## GaAl6N7 (#160)
PBEsol results
Hill shear modulus: 117.1 GPa
isotropic Young's modulus in the Voigt–Reuss–Hill (VRH) scheme: 294.1 GPa
elastic constant C11: 397.5 GPa
elastic constant C12: 120.3 GPa

## Ti3Nb3Al2C4 (#156)
PET-OMAD-S (machine-learned potential) results
Hill shear modulus: 112.8 GPa
isotropic Young's modulus in the Voigt–Reuss–Hill (VRH) scheme: 275.0 GPa
elastic constant C11: 309.5 GPa
elastic constant C12: 86.84 GPa
elastic constant C13: 99.82 GPa
elastic constant C33: 279.8 GPa

## GaAlAs2 (Cm)
PET-OMAD-S (machine-learned potential) results
Hill shear modulus: 36.79 GPa
isotropic Young's modulus in the Voigt–Reuss–Hill (VRH) scheme: 92.93 GPa
ν (Hill average): 0.263
vL (polycrystal): 5.052 km s⁻¹
transverse acoustic velocity vT in polycrystalline form: 2.865 km s⁻¹
Debye temperature from elastic constants: 334.3 K

## YScIn2N4 (#8)
PBE results
Hill shear modulus: 95.88 GPa
isotropic Young's modulus in the Voigt–Reuss–Hill (VRH) scheme: 240.7 GPa
ν (Hill average): 0.255